Calculated properties

alpha-quartz SiO₂ (P3₂21), Mg(Si)-Mg(Si), most stable geometry for each charge state | HSE (remark: not checked against measurements) | (2-/-) double acceptor level above the valence band: 4.22 eV
pristine Mo(110) slab, band of the symmetric Mo-B stretch of B bonded to four Mo (one mode per cell) at the reacting site after the step BH3 → BH2* + H*, 1.1 nm² surface cell | r2SCAN+rVV10 (remark: the product may have lower forms) | avg. bond length (stretching bonds): 2.349 angstrom | Cartesian force constant of the bonded pair projected onto the bond axis: 5.5 eV/Å²
amorphous mixed oxide of indium, gallium and zinc in the atomic proportions 1:1:4, Zn atom (bonded to 3 O and 1 H; to 4 O without the defect; 1.81 Å from the defect) (the lower in coupling of 2 such) at an O vacancy holding one H (charge +1; as H on metal; the missing O was bonded to 1 In and 3 Zn; nearest metals Zn at 1.8 Å, Zn at 1.8 Å, Zn at 2.0 Å, In at 2.4 Å and Ga at 3.6 Å) | HSE06 on r2SCAN geometries (remark: such values missed their lab check; a learned potential made the glass) | C_Q (e²qQ/h) of ⁶⁷Zn: -35.3 MHz
α-Al₂O₃, point defect N(O), N↑ − N↓ equivalent to 1 μB at q = +4 and 0 μB at q = +3 | HISS (remark: it has rearranged away from the named sites; the same atoms are lower as another defect; an unsure charge correction; such values missed their lab check) | vertical emission energy for radiative electron capture at charge state +4: 6.63 eV | vertical hole photoionization energy of the defect in charge state +4: 2.81 eV
NH₂ on chd-precovered Ru(101̄5) (1.2 chd/nm²), 1.69 nm² cell, chd: 1,3-cyclohexadiene | rev-vdW-DF2 | minimum adsorbate–surface N–Ru distance: 2.08 angstrom | longest N-H bond length in the adsorbate: 1.03 angstrom
Mg_2 on bare Si(100)-p(2×2) featuring buckled surface dimers, no passivation, adsorption only, no surface reaction | r2SCAN+rVV10 (remark: this method missed its lab check) | relative energy of the upright or heaped isomer with respect to the flat-lying isomer: 1.79 eV
ZrSiO₄ (I4₁/amd), point defect Fᵢ | HSE (remark: a lower state may be missing; the guest may have taken a host atom's site; a further charge may be stable; this method missed its lab check) | highest thermodynamically stable charge state: 1 e
monoclinic HfO2 (P21/c), W on Hf's site next to a vacancy of O, on the O site with 4 Hf neighbours at a mean 2.20 Å, net spin 2 μB at charge +2 and 1 μB at charge +1, in a metastable form at charge +2 | r²SCAN (remark: such values missed their lab check) | lattice relaxation energy in charge state +2, starting from the relaxed structure of charge state +1: 0.98 eV | Huang-Rhys parameter for charge state +2, from the relaxed geometry of charge state +1: 36 | effective phonon energy at charge +2, +2/+1 configuration coordinate: 22 meV | lattice relaxation energy in charge state +1, starting from the relaxed structure of charge state +2: 1.02 eV | Huang-Rhys parameter for charge state +1, from the relaxed geometry of charge state +2: 34 | effective phonon energy at charge +1, +2/+1 configuration coordinate: 24 meV
ZrB₂ (P6/mmm), vacancy-mediated migration of silicon, occupying the Zr lattice site, associated with a missing Zr atom | PBEsol on r2SCAN geometries (remark: the same calculation in r2SCAN missed its lab check; may not be converged with the cell's size) | Q at fixed vacancy concentration: 3.63 eV
Ga vacancy near the interface of Si₃N₄ on polar Al₀.₂₅Ga₀.₇₅N, depth 5.8 Å into Al₀.₂₅Ga₀.₇₅N from interface 1 (metal-face Al₀.₂₅Ga₀.₇₅N(0001)/Si₃N₄ interface), bonded to 4 N | TASK (remark: one site in one model; a metastable level in HSE06; a broken-symmetry spin state; the same calculation in HSE06 missed its lab check) | (+1/0) charge transition level above the VBM of Al₀.₂₅Ga₀.₇₅N: 0.30 eV
C-type Y₂O₃, Al(Y)-N(O), Y site (6 × O, 2.25–2.33 Å), q = -1 | r²SCAN (remark: such values missed their lab check) | O 1s binding energy shift relative to defect-free bulk in the initial-state approximation (single atom 5.0 Å from the defect centre): -0.45 eV | O 1s binding energy shift relative to defect-free bulk in the initial-state approximation (single atom 5.1 Å from the defect centre): -0.41 eV
β-Ga₂O₃ (C2/m), S(O)-V(O), 3-fold Ga-coordinated O site (mean distance 1.91 Å) and 3-fold Ga-coordinated O site (mean distance 1.87 Å), total magnetic moment 1 μB for q = +1 and 0 μB for q = 0, metastable configuration for q = +1 | HSE (remark: one charge is never the lowest (negative U); the host also self-traps holes; such values missed their lab check) | full width at half maximum of the emission band at 0 K for hole capture at charge 0: 0.47 eV
pristine GaAs (110) facet, C atom (bonded to H, 2 C and Co; one of 5 alike) of intact adsorbed CoCp(CO)2, adsorbed at a surface density of 0.74 × 10¹⁴ per cm² | r2SCAN on r2SCAN+rVV10 geometries (remark: less sure, as electrons probably drifted into a level that the hole pulls down) | Q_Bader of C (final state, incl. core-hole charge): -1.21 e | adsorbate Bader electron gain in the core-hole state (overstates charge transfer): 0.28
one Co adatom on 0.25 ML S/Pt(111) | GGA-PBEsol (remark: not checked against measurements; the added element's arrangement is assumed) | ΔE_hop, easy direction: 0.603 eV
HfO2 on Si(001), Si atom (bonded to 1 O at 1.74 Å and 2 Si at 2.42 to 2.43 Å; 0.0 Å from the defect's centre; 0.1 Å into the Si from the interface) at a Si dangling bond (backed by two Si and one O) (charge -1; 0.1 Å into the Si from the interface) in a stack | r2SCAN ΔSCF on HSE06 geometries (remark: atoms' shifts narrowly missed their lab check; one small model of the interface; the frozen core made Si's shifts 12% too large in test molecules) | ΔBE(Si 2p) vs. the interior mean of defect-free Si: -0.25 eV
TiBr₄ on CH₃CH(CH₂)CH₃-covered, Al-terminated Al₃Ti(110) (CH₃CH(CH₂)CH₃ coverage 3.6 nm⁻²), supercell area of 1.4 nm² | RPBE//rev-vdW-DF2 (remark: the same calculation in rev-vdW-DF2 missed its lab check on clean surfaces; the program warned about an electronic state; an adsorbed state may be short-lived; it binds differently on the clean surface) | shift in adsorption energy vs. the clean surface (positive if weaker): 1.37 eV
bare CoSi₂(111) slab whose topmost trilayer is Si–Co–Si, C atom (in C8H21N2Si; bonded to 3 C and N; C-C 1.52 to 1.53 Å, C-N 1.52 Å) of reacted SiH2(NHtBu)2 (split into C8H21N2Si (on Co and Si) and H (on Co and Si)), adsorbed at a surface density of 0.91 × 10¹⁴ per cm² | RPBE ΔSCF on r2SCAN+rVV10 geometries (remark: not checked against measurements; other products may be lower) | core-level C 1s binding-energy shift (relative to C bonded to N and 3 C in gaseous SiH2(NHtBu)2, after adding the adsorbate-free surface's work function): -0.14 eV
reaction H₂* → 2 H* on Rh(211) precovered with 2.2 hfac per nm², 1.78 nm² cell, hfac: hexafluoroacetylacetonate | RPBE//rev-vdW-DF2 (remark: it may split as it lands; the search may have missed a lower arrangement of the layer; the reactant is unbound in this method, so this means little) | activation barrier relative to the adsorbed reactant: 0.03 eV
amorphous Ga-Zn-O with Ga:Zn = 1:2, O atom (neighbours Ga at 1.84 Å (which has 4 O), Zn at 1.87 Å (4 O), Zn at 1.99 Å (4 O); 2.63 Å from the defect) at an O vacancy (charge +2; the missing O was bonded to 1 Ga and 2 Zn; nearest metals Zn at 2.1 Å, Ga at 2.5 Å, Zn at 2.5 Å, Ga at 2.6 Å and Ga at 3.7 Å) | r2SCAN with half a core hole (remark: such values missed their lab check; a learned potential made the glass) | O K-edge XANES onset shift (same atom, with defect minus without): 0.14 eV | O K-edge NEXAFS centroid shift referenced to the same atom without the defect: -0.12 eV
amorphous mixed oxide of indium, gallium and zinc in the atomic proportions 4:1:1, O atom (of a hydroxyl; neighbours In at 2.28 Å (which has 6 O), In at 2.41 Å (6 O), In at 2.48 Å (6 O); H at 0.965 Å; 0.97 Å from the defect) at interstitial H (charge +1; as a hydroxyl; nearest metals In at 2.7 Å, Zn at 2.7 Å, Zn at 2.8 Å, In at 2.8 Å and In at 2.9 Å) | r²SCAN (remark: such values missed their lab check; a learned potential made the glass) | ¹⁷O C_Q: -6.75 MHz | electric field gradient asymmetry parameter: 0.49
SiO₂/4H-SiC(112̄0), C atom (bonded to 3 Si at 1.77 to 1.78 Å; 2.0 Å from the defect's centre; 5.3 Å into the 4H-SiC from the interface) at a Si vacancy (charge -3; spin moment 1 μB; 5.3 Å into the 4H-SiC from the interface) in a stack | HSE (remark: one small model of the interface) | carbon partial atomic charge (IAO scheme, ground state): -1.18 e
monoclinic ZrO₂ (P2₁/c), La(Zr)-Nb(Zr), most stable geometry for each charge state | DD-r2SCAN (remark: the pair may not be bound; the supercell may bias an open shell's anisotropy; not checked against measurements) | lowest diagonal component of the elastic dipole tensor in its principal axes, for charge state -2 and a Fermi level at the valence band edge (positive if it swells the crystal): 13.7 eV | elastic dipole tensor, middle principal component, q = -2, EF at VBM, positive if the defect expands the lattice: 19.6 eV | highest elastic dipole principal value for the defect with charge -2, Fermi level at the top of the valence band (expansion positive): 28.0 eV
third transition state in the aqueous cleavage of the Si-N bond of Si(OSiH3)2(NH2)-NHSiH3 (a cluster model of silicon oxynitride) by HF2⁻ with NH4⁺, 3 further explicit waters, etchant at 1 mol/L, its parts already together, associative path; at this point: H transfer | B3LYP-D4/C-PCM | length of the Si–N bond to the leaving group: 1.861 angstrom | imaginary-mode frequency νi (magnitude): 1033 cm-1
amorphous In-Ga-Zn oxide (In:Ga:Zn = 2:3:1), H atom (neighbours Ga at 1.65 Å (which has 3 O), In at 1.95 Å (5 O); nearest O at 2.58 and 2.62 Å) at an O vacancy with one H 3.0 Å away (charge 0; as H on metal; the missing O was bonded to 2 In, 1 Ga and 1 Zn; the metals nearest to the vacant site are In at 1.9 Å, In at 2.0 Å, In at 2.6 Å, In at 2.9 Å and In at 3.4 Å) | LAK on r2SCAN geometries (remark: a learned potential made the glass; the structure isn't a minimum in HSE06; this form is never the stable one in HSE06) | s contribution to the local spin moment in the PAW sphere: 0.004 electrons